Computed values

At the B3LYP-D4/C-PCM with no outer waters level, aqueous [Co(SO4)(H2O)5]⁺ (octahedral, singlet, ligand bound by 1 sulfuryl O; ligand, in any protonation state: sulfate) shows an O–H distance for the bond involving the most positive hydrogen atom of 0.975 angstrom, a zero-point energy of 392.1 kJ mol⁻¹ and a coordination number of Co of 6. At the rev-vdW-DF2 level, the band of the bend of OH bonded to two Al (the highest in wavenumber of 4 such; one mode per cell) at the reacting site after the step O-H* + O-MoF5* → (O)2MoF4* + HF (earlier: MoF6 binds at O-H and loses F as HF) on hydroxyl-covered (0001) face of alpha-Al₂O₃ with 15.3 bridged OH groups/nm² (supercell cross-section 1.4 nm²) (remark: not checked against measurements; the product may have lower forms) shows an IIR per cell (E ⊥ surface) of 0.3 km/mol. At the ωB97M-V/SMD//B3LYP-D4 with no outer waters level, [Ru(C₃H₆NO₂)(H₂O)₄]²⁺ dissolved in water (octahedral, doublet, ligand bound by 1 amine N and 1 carboxyl O; ligand, in any protonation state: L-alaninate) shows an orbital energy of the HOMO of -9.956 eV, a LUMO level (possibly a diffuse orbital) of -1.316 eV, a gas-to-solution transfer energy (continuum solvent model) of -1021.0 kJ mol⁻¹ and a μ about the COM of 20.92 D. According to r²SCAN+rVV10, tetragonal (P42/nmc) Hf₀.₅Zr₀.₅O₂:Cd with Cd at a cation-site fraction of 6.25% and compensating V_O at an O-site fraction of 3.12% (unstressed, disorder represented by a single Hf₁₅Zr₁₅Cd₂O₆₂ quasirandom cell) (remark: this method missed its lab check; the tetragonal cell is distorted, and is tetragonal only on average) has a mean strain-clamped static permittivity, electronic plus ionic of 29.7, a smallest principal static relative permittivity, strain-clamped of 24.4, an intermediate principal low-frequency dielectric constant at constant strain, ionic plus electronic of 29.6 and a highest principal static k value at fixed strain of 35.1. At the RPBE level, atomic Ru(ads) on the Ru/Si-terminated (211) plane of CsCl-type RuSi (surface reconstruction not considered) (remark: the same calculation in r2SCAN missed its lab check on pure metals' adatoms; its lowest form is Ru on Si's site plus Si adatom; uses lower magnetic states in which it wasn't relaxed; this ideal face wouldn't be stable in equilibrium) shows a migration energy barrier in the [011̄] direction of 1.65 eV, a Q∥ (E_f + Em) for diffusion parallel to [011̄], stoichiometric crystal at 300 °C of 3.51 eV and a saddle-point energy for migration along [011̄] relative to the path's lowest metastable state of 1.57 eV. At the LAK on r²SCAN geometries level, an In atom (bonded to 5 O; 3.88 Å from the defect) at interstitial H (charge -1; as H on metal; nearest metals Zn at 1.7 Å, Zn at 1.8 Å, In at 2.2 Å, Zn at 3.3 Å and Zn at 3.3 Å) in amorphous indium zinc oxide with an atomic In:Zn ratio of 1:1 (remark: such values missed their lab check, which had only other elements; a learned potential made the glass; usually not the lowest form at this charge; includes a lasting rearrangement of the glass; the sign means little, as η is near 1) shows a quadrupole coupling constant C_Q of ¹¹⁵In of -101 MHz. According to r²SCAN+rVV10, one Ta atom on substrate-free monolayer 1H-MoS₂ with a Mo-centred vacancy complex that includes all six S neighbours, three from each face (where the atom settles on the sheet) has a Bader charge of Ta of 1.40 e, a Hirshfeld spin moment of Ta of 0.04 μ_B, a total magnetization of 1 μ_B, a minimum Ta–S distance of 2.47 angstrom and a minimum Ta–Mo distance of 2.96 angstrom. At the r²SCAN ΔSCF on r²SCAN+rVV10 geometries level, an O atom (in OH; bonded to H, and to 2 Ir of the surface) of the adsorbed product of the step H2O → OH* + H* (H2O dissociates at a bond to H) on bare (111)-oriented iridium surface (surface coverage 0.98 nm⁻²) (remark: the product may have lower forms) shows an O 1s core-level binding energy relative to EF (calibrated against one experimental peak) of 530.61 eV. At the TASK level, SiO₂/Si(110) interface with a nearby oxygen vacancy (interface 2, depth 0.9 Å into a-SiO₂, 2 silicon neighbors) (remark: one site in one model; shallow levels aren't counted) shows a Fermi-level-independent charge state within the band gap of Si of 0.00 e. At the r²SCAN+rVV10 level, Si-doped t-HfO₂ (P42/nmc) at 12.5% of cation sites, with dopants filling successive neighbouring cation planes perpendicular to the polar-phase b axis (Hf₂₈Si₄O₆₄ periodic cell, no epitaxial constraint, relaxed lattice) shows a density of 9.944 g/cm3 and an ω_eff of the polar phonons of 251 cm⁻¹. According to r²SCAN, the V_Si–C complex in TiSi (Pnma) (C with 7 Ti and 2 Si neighbors, including vacancy formation, C and Si chemical potentials from diamond and pure Si) (remark: not checked against measurements) has an E_sol (no ZPE) of 2.04 eV. At the unimolecular rate theory on r²SCAN-D4//PBE0-D3(BJ) level, gaseous OCHNCO (p = 10 Pa, p(N₂) = 100 Pa) (remark: the same calculation in ωB97M-V missed its lab check on main-group rates; faster routes may be missing) shows a log₁₀ of the overall single-step unimolecular decomposition rate (s⁻¹) at 100 °C of -17.0, a log₁₀ of the overall single-step unimolecular decomposition rate (s⁻¹) at 200 °C of -10.5, a log₁₀ of the overall single-step unimolecular decomposition rate (s⁻¹) at 300 °C of -6.4, a log₁₀ of the overall single-step unimolecular decomposition rate (s⁻¹) at 400 °C of -3.6 and a temperature at which the total single-step unimolecular decomposition rate constant reaches 0.01 s⁻¹ of 475 °C. According to r²SCAN, an In atom (bonded to 6 O; 3.70 Å from the defect) at an O vacancy (charge 0; the missing O was bonded to 3 In and 1 Ga; nearest metals Ga at 1.6 Å, In at 1.9 Å, In at 2.4 Å, In at 2.5 Å and In at 3.7 Å) in amorphous indium gallium oxide with an atomic In:Ga ratio of 3:1 (remark: such values missed their lab check, which had only other elements; a learned potential made the glass) has a quadrupole coupling constant C_Q of ¹¹⁵In of 110 MHz and an EFG asymmetry parameter η of 0.14. At the transition-state theory on r²SCAN+rVV10 with RPBE's prefactor level, a single Mo adatom on the Co_0.75Zn_0.25 top layer of Co(0001) (remark: not checked against measurements; the added element's arrangement is assumed) shows a k_hop per path along the easiest direction (T = 25 °C) of 680 s⁻¹, a k_hop per path along the easiest direction (T = 100 °C) of 78000 s⁻¹, a k_hop per path along the easiest direction (T = 250 °C) of 1.7e+07 s⁻¹ and a k_hop per path along the easiest direction (T = 400 °C) of 3.5e+08 s⁻¹. At the r²SCAN-D4//ωB97X-D3(BJ) level, the gas-phase dissociative ionization e⁻ + AlMe2I → AlMe2⁺ + I + 2 e⁻ (remark: not checked against measurements) shows a thermochemical threshold Eth(0 K) of 9.96 eV. According to transition-state theory on optB88-vdW//r²SCAN+rVV10, the reaction Hf(MeCp)2Me(OMe) → Hf(MeCp)2Me* + OMe* (Hf(MeCp)2Me(OMe) = methoxo(methyl)bis(methylcyclopentadienyl)hafnium) on Mo (110), bare (1.12 nm² supercell, gas pressure 10 Pa) (remark: r2SCAN+rVV10 missed its lab check on sticking probabilities; a higher saddle may lie on the way; crowded by its periodic images; other bonds change too; the adsorbed molecule has a nearly broken bond; the product can fall back, so it assumes a further step that takes 1 s) has a log10(net TOF / s⁻¹) at 150 °C, without competing reactions of 2.8, a log10(net TOF / s⁻¹) at 250 °C, without competing reactions of 2.5, a log10(net TOF / s⁻¹) at 350 °C, without competing reactions of 2.3 and a log10(net TOF / s⁻¹) at 450 °C, without competing reactions of 1.9.